DFT results

With DFT (PBEsol), we obtain for the neutral In<sub>Sn</sub> defect in In<sub>2</sub>CdSnO<sub>4</sub> (Pmm2) (32-atom cell) a DOS near E<sub>F</sub> (about ±0.4 eV) of 0.195 states/eV per atom.

Calculations on face-centered cubic Au with rVV10 (remark: doubtful: the k-mesh, or the interpolation on it, may be too coarse) yield a DOS near E<sub>F</sub> (about ±0.4 eV) of 0.355 states/eV per atom.